Simulation summary

crystal & space group & case & method & C$_{Q}$(²⁵Mg) [MHz] & spin-up minus spin-down electron count in the atom's Voronoi cell [electrons] \\
\hline
MgO & Fm-3m & Hg on Mg's site, charge +2, spin 1, about Oh symmetry, nucleus: Mg with 6 O at 2.03 to 2.13 Å, 4.29 Å from the atom with the most spin, mean of 6 alike & r2SCAN on HSE06 geometries & 1.84 & 0.007 \\